When ordered Ge0.5Si0.5O2 in #82 is calculated with r2SCAN0, the calculated band gap is 8.12 eV.
When Fe8K2CsTe8 in #8 is calculated with r2SCAN, the calculated band gap is 0.00 eV.
We ran HSE06 on Be2CuBS4 in #121 and found that its calculated band gap is 3.39 eV.
We ran DD-RSH-CAM with spin-orbit coupling on TiZnN2 in #156 and found that its calculated band gap is 2.29 eV.